cubic GaP (110) with a cubic InSb (110) overlayer by r2SCAN+rVV10 => work of separation 0.868 J m-2, smallest cross-interface atomic separation 2.51 Å, interface dipole -0.620 eV
B dissolved in Ag at 450 K by DFT (r2SCAN) => grain boundary segregation free energy -0.416 eV, E_seg,min -0.742 eV, excess volume per solute atom 11.0 Å³
rhombohedral Ni3Se2 (10-11) with a hexagonal NbN (10-10) overlayer by r2SCAN+rVV10 => work of separation 1.26 J m-2, smallest cross-interface atomic separation 1.97 Å, contact potential difference V_CPD 0.827 eV
HfSe2/PtSeTe van der Waals heterostructure by r2SCAN+rVV10 with HSE06 band edges (remark: unreliable, as it has next to no gap) => electron barrier from the bottom layer into the top layer -0.932 eV
Mg(OH)2/WSe2 van der Waals heterostructure by HSE06 with r2SCAN's spin-orbit shift => computed bandgap of the bottom layer 1.72 eV, computed bandgap of the top layer 4.69 eV
hexagonal ZnO (11-20) covered by cubic CaO (100), coincidence cell 2 by r2SCAN+rVV10 with HSE06 band edges => hole barrier from the film into the substrate -0.308 eV, electron barrier from the substrate into the film 2.48 eV
orthorhombic GeS (100) covered by cubic BaS (100) by r2SCAN+rVV10 with HSE06 band edges => hole barrier from the film into the substrate -0.916 eV, electron barrier from the substrate into the film 0.461 eV
NiSi2/Ge (100) interface by DFT (r2SCAN) => interfacial energy γ 0.885 J m-2
Cd2NSb3Sn2 [#5] by DFT (r2SCAN) => heat of formation 0.07 eV atom⁻¹
Rh (001) on top of TiO2 (110) (brookite type) by r2SCAN+rVV10 => film–substrate separation 1.70 Å
Eu on AlSb(001) by r2SCAN with HSE06 band edges (remark: this method failed a lab check: a barrier's change between two contacts on one III–V crystal; this method failed a lab check: a barrier's change between two nitrides or other such compounds on Si or Ge) => n-type SBH 0.594 eV, p-type SBH 0.977 eV
monoclinic Ga2O3 (100) with a zircon-type CaCrO4 (101) overlayer by r2SCAN+rVV10 => work of separation 0.707 J m-2, smallest cross-interface atomic separation 2.06 Å, interface dipole -1.18 eV
AlCNSi [#156] by DFT (r2SCAN) => theoretical density 3.16 g/cm³, E_hull (compound itself excluded from the hull) 503 meV atom⁻¹, energy of cohesion 5.63 eV atom⁻¹
fcc Cu (111) with a hexagonal AlB2 (0001) overlayer by r2SCAN+rVV10 => work of separation 3.17 J m-2, smallest cross-interface atomic separation 2.06 Å, contact potential difference V_CPD 1.07 eV
α-Co2Si (100)/monoclinic As2Te3 (201) Schottky contact by r2SCAN+rVV10 with HSE06 band edges (remark: this method failed a lab check: a barrier's change between two metals on one substrate) => n-type SBH 0.313 eV, p-type SBH 0.353 eV
Bi (0001) on top of rock salt-type ZrC (110) by r2SCAN+rVV10 => film–substrate separation 1.83 Å
trigonal TiSe2 (0001)/rhombohedral LaSb5O12 (10-11) Schottky contact by r2SCAN+rVV10 with HSE06 band edges (remark: this method failed a lab check: a barrier's change between two metals on one substrate) => n-type SBH 3.30 eV, p-type SBH 1.40 eV
Sn3Ir in contact with a-HfO2 by DFT (r2SCAN) (remark: a learned potential made the glass) => work function of the separated electrode 4.28 eV, unrelaxed W_sep 0.427 J m-2
orthorhombic Bi2TeO6 (110) with an orthorhombic MgB4 (001) overlayer by r2SCAN+rVV10 => work of separation 3.38 J m-2, smallest cross-interface atomic separation 1.39 Å, interface dipole -0.661 eV
WTeS/WTe2 van der Waals heterostructure by r2SCAN+rVV10 with HSE06 band edges => electron barrier from the bottom layer into the top layer -0.713 eV
cubic CaF2 (111) with a rhombohedral Sb2Te3 (0001) overlayer by r2SCAN+rVV10 => work of separation 0.210 J m-2, smallest cross-interface atomic separation 3.26 Å, interface dipole 0.0868 eV
I4/mmm ZrH2(101) on P63/mmc BaNiO3(10-10) by r2SCAN+rVV10 => smallest cross-interface atomic separation 1.98 Å, interface dipole 1.09 eV
P63/mmc Hf(0001) on P6/mmm TaB2(0001), fit 4 by r2SCAN+rVV10 => work of separation 7.05 J m-2, smallest cross-interface atomic separation 2.41 Å, contact potential difference V_CPD -1.60 eV
A15 Nb3Te (110) with a body-centered cubic Li (110) overlayer by r2SCAN+rVV10 => work of separation 2.00 J m-2, smallest cross-interface atomic separation 2.74 Å, contact potential difference V_CPD -0.385 eV